Simulation summary

formula & symmetry & case & functional & remark & volume [Å³ per atom] \\
\hline
C10H6Br2N2O4 & P-1 & at 1 GPa & rVV10 & - & 11 \\
W3MoS8 & Imm2 & at 2 GPa & r²SCAN+D3(BJ) & - & 17 \\
Sr4Cu4TeSSe4 & P-1, #2 & - & MACE-MPA-0 (machine-learned potential) & - & 26 \\
Sr2PdAg & P4/mmm & - & r2SCAN meta-GGA & - & 28 \\
MgHg2SeTe2 & Immm & - & DFT (PBEsol) & - & 26 \\
ordered SnS1.5Se0.5 & Fmm2, #42 & at p = 12 GPa & rVV10 & - & 20 \\
C12H8Br2AuN4 & P-1 & at 7.5 GPa & rVV10 & - & 10 \\
Au4AgSb & Cmmm, #65 & - & DFT (PBEsol) & - & 18 \\
Bi2S2Te & R3m, #160 & - & optB88-vdW & - & 30 \\
Ru4CoAu4 & I4/mmm & -3.6% biaxial strain in the (100) plane & HISS & doubtful: this method may have relaxed the cell to another structure than the given one & 16 \\
Fe2NiIrGe8 & Immm, #71 & - & DFT (PBEsol) & - & 17 \\
ScPt2Zn & Fm-3m, #225 & - & HSE06 hybrid DFT & - & 16 \\